Task: estimate the binary-encounter-Bethe (BEB) theory on Hartree-Fock orbitals with an ωB97M-V threshold result for gaseous RhBr(CO)3 (name: bromotricarbonylrhodium) (remark: not checked against measurements; Hartree-Fock's electronic state may differ from DFT's).
Answer: total ionisation cross section σ_ion for 70 eV electrons 15.9 Å², total ionisation cross section σ_ion for 100 eV electrons 15.9 Å², total ionisation cross section σ_ion for 200 eV electrons 13.3 Å², total ionisation cross section σ_ion for 500 eV electrons 8.15 Å² and total ionisation cross section σ_ion for 1000 eV electrons 5.03 Å²

Q: What does binary-encounter-Bethe (BEB) theory on Hartree-Fock orbitals with an ωB97M-V threshold give for gaseous RhOI (name: iodooxorhodium) (remark: not checked against measurements; its ionization threshold is unsure; Hartree-Fock's electronic state may differ from DFT's)?
A: The total ionisation cross section σ_ion for 70 eV electrons is 11.1 Å², the total ionisation cross section σ_ion for 100 eV electrons is 10.6 Å², the total ionisation cross section σ_ion for 200 eV electrons is 8.45 Å², the total ionisation cross section σ_ion for 500 eV electrons is 5.02 Å² and the total ionisation cross section σ_ion for 1000 eV electrons is 3.06 Å².

Q: What does binary-encounter-Bethe (BEB) theory on Hartree-Fock orbitals with an ωB97M-V threshold give for gaseous GaCl2(NEtMe) (name: dichloro(ethylmethylamido)gallium) (remark: not checked against measurements)?
A: The total ionisation cross section σ_ion for 70 eV electrons is 18.4 Å², the total ionisation cross section σ_ion for 100 eV electrons is 18.0 Å², the total ionisation cross section σ_ion for 200 eV electrons is 14.5 Å², the total ionisation cross section σ_ion for 500 eV electrons is 8.67 Å² and the total ionisation cross section σ_ion for 1000 eV electrons is 5.33 Å².

Q: What does binary-encounter-Bethe (BEB) theory on Hartree-Fock orbitals with an ωB97M-V threshold give for gaseous Ir(OH) (name: hydroxoiridium) (remark: not checked against measurements; its ionization threshold is unsure; Hartree-Fock's electronic state may differ from DFT's)?
A: The total ionisation cross section σ_ion for 70 eV electrons is 8.13 Å², the total ionisation cross section σ_ion for 100 eV electrons is 8.01 Å², the total ionisation cross section σ_ion for 200 eV electrons is 6.56 Å², the total ionisation cross section σ_ion for 500 eV electrons is 3.98 Å² and the total ionisation cross section σ_ion for 1000 eV electrons is 2.45 Å².